First-principles data

amorphous InGaZnO_x (In/Ga/Zn molar ratio 3/1/2), In atom (bonded to 5 O at 2.05 to 2.34 Å), quenched structure 5, no defects by LAK on r2SCAN geometries (remark: such values missed their lab check, which had only other elements; a learned potential made the glass) → quadrupole coupling C_Q of ¹¹⁵In -138 MHz
reaction C2H6* → C2H5* + H* on Si-terminated ZrSi2(021) (axes c < a < b) by optB88-vdW//rev-vdW-DF2 (remark: the same calculation in rev-vdW-DF2 missed its lab check; the barrier may be too low, as DFT didn't follow the whole path) → activation barrier from the adsorbed reactant 1.25 eV, energy of the transition state relative to the gas-phase reactant 0.99 eV
adsorbed MoF6 on a bare β-Ga2O3 (010) surface, coverage 0.73 per nm², reacted: split into MoF4 (on Ga and O) and 2 × F (on Ga), 2 Mo-F bonds opened by RPBE-D3//r2SCAN+rVV10 (remark: not checked against measurements; the surface is metastable, as it has a lower form; other products may be lower) → reactive adsorption energy from the gas (negative if exothermic) -3.98 eV
the reaction BHOH* → BOH* + H* on Ru(0001) by RPBE//rev-vdW-DF2 (remark: a bond is so stretched that an adsorbate may be little more than its pieces) → activation barrier from the adsorbed reactant 0.01 eV
reconstructed fluorinated rutile TiO2(110) surface with terminal and bridging F, after adsorption of 7.0 HF/nm², removal of one surface atom as TiF4(g), 1.15 nm^2 surface supercell by RPBE//r2SCAN+rVV10 (remark: not checked against measurements; a rebuilt layer, which a real surface needn't reach; an upper bound; sensitive to the slab's thickness) → removal energy (at the easiest site found, with any ligands taken from the surface) 0.03 eV
alpha-Al2O3 [R-3c], vacancy of Al, charge -2, spin 1/2, about C1 symmetry, nucleus: O with 3 Al at 1.77 to 1.84 Å, 2.7 Å from the atom with the most spin by r2SCAN on HSE06 geometries (remark: in a test radical the isotropic part was over 25% off the all-electron value) → isotropic ¹⁷O hyperfine coupling a -5.90 MHz, axial ¹⁷O hyperfine coupling b (A∥ = a + 2b) -6.21 MHz
an isolated pair of neutral Al and La atoms, lowest electronic state found, positive if the La end is positive by scalar-relativistic r2SCAN → dipole moment (0.6 Å apart) 3.09 D, dipole moment (0.7 Å apart) 3.63 D, dipole moment (0.8 Å apart) 5.08 D, dipole moment (0.9 Å apart) 5.85 D, dipole moment (1 Å apart) 5.80 D, dipole moment (1.1 Å apart) 5.04 D
gas-phase reaction Al(CH3CH(CH2)CH3)2(N(CH3)2) → Al(CH3CH(CH2)CH2)(CH3CH(CH2)CH3) + HN(CH3)2 by transition-state theory on r2SCAN-D4//PBE0-D3(BJ) with Lindemann falloff (remark: the same calculation in ωB97M-V missed its lab check on main-group rates; the saddle lies below the separated products) → log10 of the rate constant in s⁻¹ (300 °C, in 100 Pa of N2) -1.4
O vacancy near the interface of m-HfO2(001) on a-SiO2, depth 0.8 Å into m-HfO2 measured from interface 2, 2 Hf neighbours by HSE06 (remark: one site in one model; one charge is only metastable; a lower electronic state wasn't relaxed; this method missed its lab check) → vertical level above valence band of monoclinic HfO2 (charge -2 to -1) 5.04 eV, relaxation energy after the vertical transition (charge -2 to -1) 0.88 eV, mass-weighted displacement ΔQ between the charge states (-1/-2) 3.9 amu^½ Å
amorphous InGaZnO_x (In/Ga/Zn molar ratio 10/1/1), O atom (bonded to 3 In and 1 Zn; 2.84 Å from the defect) at interstitial H (charge -1; as a hydroxyl; nearest metals In at 2.6 Å, Ga at 2.7 Å, In at 2.7 Å, In at 3.1 Å and Zn at 3.2 Å) by LAK on r2SCAN geometries (remark: such values missed their lab check; a learned potential made the glass; metals trap two of the electrons, and in HSE06 such forms are almost never as stable as charge +1; includes a lasting rearrangement of the glass) → quadrupole coupling C_Q of ¹⁷O -2.10 MHz
SnClI⁺ formation from gas-phase SnClI2 (e⁻ + SnClI2 → SnClI⁺ + I + 2e⁻) by PBE0-D3(BJ)//ωB97X-D3(BJ) (remark: not checked against measurements) → thermochemical threshold energy at 0 K 10.16 eV
methylated silica glass (SiCOH) with three Si atoms per methyl group (simulation cell Si30C10O55H30), reaction Si-CH3 + NH3 → Si-NH2 + CH4 of one molecule with one Si-CH3 bond, at one 1.84 Å Si–C linkage selected for a low-energy saddle point, target Si bonded to 3 O and 1 C, leaving C to 3 H and 1 Si, with Si–C–X angles of 107°, 113° and 114° by PBE0-D3(BJ) on r2SCAN+rVV10 geometries (remark: the same calculation in r2SCAN+rVV10 missed its lab check on reaction energies; the glass is a bond-switching model) → reaction energy (from the free gas and the empty glass, with the by-product removed to the gas, negative if favourable) -0.70 eV